DFT results

| crystal | system | method | remark | difference in mean electrostatic potential at the atomic sites (upper layer minus lower) [mV] |
|---|---|---|---|---|
| parallel bilayer GaS with AbbA BccB stacking | ε_biaxial = -4%, registry given bottom first, anions in caps | rev-vdW-DF2 with spin-orbit coupling | not checked against measurements | -17.6 |